{"formula": "InAu2Ag6", "sg": "Immm", "xc": "r²SCAN", "mass per unit volume [g/cm3]": 12.01, "average nearest-neighbor distance [Å]": 2.881, "lattice parameter along the a axis [Å]": 4.223, "unit-cell parameter b [Å]": 8.656, "cell parameter along the c axis [Å]": 8.747, "average distance from the Au site to its 12 nearest neighbors [Å]": 2.925}
{"formula": "TiSn2S6", "sg": "P-31m", "xc": "optPBE-vdW", "incompressibility [GPa]": 30}
{"formula": "Ti3PtS8", "sg": "P-3m1", "case": "on the lattice of Hf3PtS8", "xc": "vdW-DF2", "remark": "doubtful: the gap is so narrow that the bands may be inverted", "conduction-band effective mass [m_0]": 1.09}
{"formula": "orthorhombic perovskite ZrSrO3", "sg": "Pnma", "case": "+3% biaxial strain in the (100) plane, other dimensions held", "xc": "r²SCAN", "conduction-band effective mass [m_0]": 0.68}
{"formula": "Pb4Pt4PdNi3", "sg": "I4mm", "case": "+1.5% biaxial strain in the (100) plane", "xc": "PET-OMat-S (machine-learned potential)", "average volume per atom [A^3/atom]": 18.4}
{"formula": "Tl5Ag", "sg": "P4/mmm", "case": "on the lattice of AgIn5", "xc": "PET-OMAD-S (machine-learned potential)", "elastic stiffness constant C44 [GPa]": 17.32, "polycrystalline Poisson's ratio ν (Hill average)": 0.418, "longitudinal sound velocity v_l (polycrystalline) [km s⁻¹]": 2.542, "v_t (polycrystal) [km s⁻¹]": 0.953, "Debye temperature Θ_D from the average sound velocity [K]": 112.2}
{"formula": "GdCsO2", "sg": "P63/mmc", "case": "+3% biaxial strain in the (0001) plane", "xc": "PBEsol", "maximum local spin moment [μB]": 6.772, "strain energy [meV/atom]": 20.47, "average in-plane stress (tensile positive) [GPa]": 5.816}
{"formula": "LaGeBi2", "sg": "P4/mmm", "xc": "r²SCAN", "G_Hill [GPa]": 21.45, "E_Hill [GPa]": 57.41, "elastic stiffness constant C11 [GPa]": 83.13, "elastic stiffness constant C12 [GPa]": 51.28, "elastic stiffness constant C13 [GPa]": 49.00, "elastic stiffness constant C33 [GPa]": 70.12}
{"formula": "CdAu2GeS4", "sg": "Pmn21", "case": "on the lattice of Ag2CdGeS4", "xc": "HSE06", "calculated E_gap [eV]": 2.04}
{"formula": "Al5CoFe4", "sg": "P4/mmm", "xc": "MACE-MPA-0 (machine-learned potential)", "heat of formation [eV per atom]": -0.39}
{"formula": "CuAlCo5", "sg": "I4mm", "case": "+1.6% biaxial strain in the (001) plane", "xc": "MACE-MPA-0 (machine-learned potential)", "strain energy [meV/atom]": 0.796, "average in-plane stress (tensile positive) [GPa]": 0.558}
{"formula": "GaV2C", "sg": "P63/mmc", "case": "-1.2% biaxial strain in the (10-10) plane", "xc": "HSEsol", "average volume per atom [A^3/atom]": 11.1}
{"formula": "BiAuAs", "sg": "P213", "xc": "LDA", "D(E) averaged from about 0.4 eV below to about 0.4 eV above E_F [states/eV per atom]": 0.420}
{"formula": "Al5GaAs6", "sg": "Pmm2", "case": "+2.4% biaxial strain in the (001) plane, other dimensions held", "xc": "PBEsol", "remark": "without LO-TO splitting", "highest phonon wavenumber at q = 0 (without LO–TO splitting) [cm-1]": 357}
{"formula": "ScCuS2O8", "sg": "C2/m", "xc": "TASK", "median ħω of optical transitions [eV]": 12.46}
{"formula": "W", "xc": "r2SCAN+SOC", "D(E) averaged from about 0.2 eV below to about 0.2 eV above E_F [states/eV per atom]": 0.356, "mean magnitude of the group velocity on the Fermi surface [10⁵ m/s]": 8.086}
{"formula": "C2H6Zn", "sg": "P21/c", "case": "at 3 GPa", "xc": "HSE06+D3", "lattice parameter along the a axis [Å]": 6.547, "unit-cell parameter b [Å]": 6.930, "cell parameter along the c axis [Å]": 7.193, "mass per unit volume [g/cm3]": 2.201, "average nearest-neighbor distance [Å]": 1.183, "shortest H–X distance (X in the first shell) [Å]": 1.087}
{"formula": "In4CdPd", "sg": "P4/mmm", "xc": "PBEsol", "heat of formation [eV per atom]": -0.18}
{"formula": "SnGe4Se3Te2", "sg": "I4mm", "xc": "PBEsol", "heat of formation [eV per atom]": -0.19}
{"formula": "C4H9NO4Se", "sg": "Pc", "case": "+0.8% biaxial strain in the (001) plane", "xc": "r2SCAN+D4+SOC", "calculated E_gap [eV]": 4.15}
{"formula": "Pb2U", "sg": "Cmmm", "xc": "HSE06", "net magnetic moment μ [μB per atom]": 1.00}
{"formula": "CdNiF6", "sg": "R-3", "case": "-2% uniaxial strain along [0001]", "xc": "PBEsol", "remark": "doubtful", "conduction-band effective mass [m_0]": 3.54}
{"formula": "Cu2Pt3Al2", "sg": "R3m", "xc": "PET-OMat-S (machine-learned potential)", "average volume per atom [A^3/atom]": 14.4}
{"formula": "Al4CoRh2Ru", "sg": "R-3m", "xc": "optB88-vdW", "remark": "doubtful: it includes the strain energy of another functional's geometry", "heat of formation [eV per atom]": -0.85}
{"formula": "SnAlCuSe4", "sg": "Imma", "xc": "LDA", "remark": "doubtful: the gap is so narrow that the bands may be crossed or inverted", "calculated smallest direct gap [eV]": 0.159}
{"formula": "YAuZn", "sg": "Pnma", "xc": "HSE06", "calculated E_gap [eV]": 0.00}
{"formula": "CuCr5Se8", "sg": "F-43m", "case": "+1.2% biaxial strain in the (001) plane", "xc": "r²SCAN", "D(E) averaged from about 0.4 eV below to about 0.4 eV above E_F [states/eV per atom]": 0.270, "spin polarization around the Fermi energy [%]": 86.39, "maximum local spin moment [μB]": 3.561, "strain energy [meV/atom]": 0.555, "average in-plane stress (tensile positive) [GPa]": 0.502}
{"formula": "AlGa7N2Sb6", "sg": "R3m", "xc": "PET-MAD-S 1.6 (machine-learned potential)", "remark": "without LO-TO splitting", "highest phonon wavenumber at q = 0 (without LO–TO splitting) [cm-1]": 731}
{"formula": "C30H18", "sg": "P21/c", "case": "at 6 GPa", "xc": "GW (G0W0 from r2SCAN)", "calculated E_gap [eV]": 3.31}
{"formula": "InAl3PBi3", "sg": "Pmm2", "xc": "PET-OMAD-S (machine-learned potential)", "incompressibility [GPa]": 46}
{"formula": "Zr3S2Se2Te2", "sg": "P-3m1", "case": "P-3m1 order with 17% unlike pairs", "xc": "HSE06+D3(BJ)", "remark": "doubtful: it includes the strain energy of another functional's geometry", "heat of formation [eV per atom]": -1.45}
{"formula": "Ta2Pd2GeSi", "sg": "Pmc21", "xc": "HSE06", "average volume per atom [A^3/atom]": 15.3}